DFT results

r²SCAN gives B1 barium oxide an a-axis lattice constant of 5.544 Å, a mass density of 5.977 g cm⁻³ and a mean distance to the closest neighbouring atom of 2.772 Å. As measured, BaO (Fm-3m) has a = 5.523 Å (face-centred cubic) and a density of 6.02 g/cm³ (halite type).
PBEsol gives ScGaB₂N₄ [P-42m] (uniaxially strained by +1.6% along [110]) an a-axis lattice constant of 4.028 Å, a c lattice constant of 4.434 Å, a mass density of 4.441 g cm⁻³, a mean distance to the closest neighbouring atom of 1.731 Å, a shortest center-to-vertex distance in the N coordination polyhedron of 1.640 Å and a d_max from N to its first coordination shell of 1.665 Å.
PBE+D3(BJ) gives VTaSe₄ [P-6m2] an a-axis lattice constant of 3.367 Å, a c lattice constant of 12.46 Å, a mass density of 7.436 g cm⁻³, a mean distance to the closest neighbouring atom of 2.542 Å, a shortest center-to-vertex distance in the V coordination polyhedron of 2.500 Å and a d_max from V to its first coordination shell of 2.500 Å.
PBE+D3(BJ) gives NbWS₃Te [P3m1] ((0001) plane strained biaxially by -1.5%) an a-axis lattice constant of 3.179 Å, a c lattice constant of 12.88 Å, a mass density of 7.375 g cm⁻³, a mean distance to the closest neighbouring atom of 2.498 Å, a shortest center-to-vertex distance in the Te coordination polyhedron of 2.893 Å and a d_max from Te to its first coordination shell of 2.893 Å.